Computed values

LDA run on ZrHfO₄ [#166] finished: volume = 10.5 Å³/atom